First-principles data

Task: estimate the r²SCAN+U shifted to the HSE06 gap result for tetragonal BaGdCuFeO$_{5}$ (P4mm, tetragonal).
Answer: index of refraction at 589 nm for light polarized perpendicular to the c-axis 2.45 and real part of the refractive index for E ∥ c at 589 nm 2.11

Q: What does r²SCAN shifted to the HSE06 gap give for rhombohedral Cs$_{2}$PdNp$_{3}$O$_{12}$ (R$\bar{3}$m, rhombohedral)?
A: The index of refraction at 589 nm for light polarized perpendicular to the c-axis is 2.31 and the real part of the refractive index for E ∥ c at 589 nm is 2.46.